Simulation summary

InS (indium(II) sulfide) in No. 164; HSE06+D3; elastic constant C33 19.95 GPa; elastic constant C44 6.37 GPa; Poisson's ratio (Hill average) 0.260
FeNiF<sub>6</sub> in No. 148, at 2 GPa; r2SCAN; lattice constant a 4.821 Å; lattice constant c 13.15 Å; density 4.302 g/cm³; mean distance to the nearest neighbour 1.884 Å; shortest distance from Ni to its first shell of neighbours 1.893 Å; longest distance from Ni to its first shell of neighbours 1.893 Å